Computed values

Heusler Ru2TiGa by r2SCAN meta-GGA → d_NN(Ru–Ga) 2.62 Å, d_NN(Ru–Ti) 2.62 Å
C11H13Br2N3Ni in P-1, No. 2 by r2SCAN+rVV10 → main component V_zz of the EFG tensor at Ni -2.82 ×10²¹ V/m², EFG asymmetry (Ni) 0.65, absolute value of eQV_zz/h at the nickel nucleus 11.1 MHz, frequency of the uppermost Ni NQR line 5.91 MHz
MgPH in C2, No. 5 by r2SCAN meta-GGA → density-of-states mass of conduction electrons 1.2 m_0, effective conduction band density of states (300 K) 3.2e+19 cm^-3, energy separation between the two lowest conduction bands 0.57 eV, hole eff. mass 0.84 m_0, hole DOS effective mass 2.5 m_0, hole effective density of states (Nv) at 300 K 9.7e+19 cm^-3
HfNb15 in Pm-3m, No. 221 by r2SCAN meta-GGA → interband contribution to ε_2 at 3 eV 18, interband contribution to ε_2 at 5 eV 19